First-principles data

CuPt-ordered In<sub>2</sub>PAs | PBE+D3 (remark: doubtful: so small a gap may close between the k-points) | calculated energy band gap 0.06 eV
Pb<sub>2</sub>HfZrO<sub>6</sub> (space group P4/mmm, #123) | LDA (remark: doubtful) | CBM effective mass 0.27 m0
In<sub>8</sub>As<sub>5</sub>Sb<sub>3</sub> (space group Pmm2, #25), Pmm2 order with 54% unlike pairs | PW91 (remark: doubtful: it includes the strain energy of another functional's geometry) | energy relative to the Pm ordering -1.354 meV atom⁻¹
Li<sub>2</sub>BiPF<sub>12</sub> (space group P-1, #2) | GGA-PBEsol | elastic-constant Debye temperature T<sub>D</sub> 281.2 K
Cr<sub>2</sub>NbN<sub>3</sub> (space group Immm, #71) | vdW-DF-cx | DOS within ~0.2 eV of E<sub>F</sub> 0.330 states/eV per atom | spin polarization near the Fermi level -17.30 % | maximum atom-resolved spin moment 2.334 Bohr magnetons
BaTiO<sub>3</sub> (space group Amm2, #38), at 4 GPa | revPBE | enthalpy with the Pm-3m phase taken as zero -9.21 meV atom⁻¹
ScAlO3 perovskite (space group Pnma) | B3LYP | calculated energy band gap 6.75 eV
Dy<sub>6</sub>Fe<sub>16</sub>In<sub>6</sub>Al (space group Fm-3m, #225) | GGA-PBE | cell volume per atom 17.4 A^3/atom
Er4Ni7Ga6 (space group Im-3m) | GGA-PBE | a 8.178 Å
Th<sub>2</sub>CeO<sub>6</sub> (space group Immm, #71), +1.6% uniaxial strain along [001] | MACE-MPA-0 (machine-learned potential) | strain energy 2.115 meV atom⁻¹ | uniaxial stress (+ tensile, − compressive) 2.917 GPa
NaGaP<sub>2</sub>S<sub>7</sub> (space group C2, #5) | GGA-PBE | CBM effective mass 1.44 m0
Au<sub>3</sub>Ag<sub>5</sub> (space group Pm, #6) | EAM (force field) | K<sub>0</sub> 116 GPa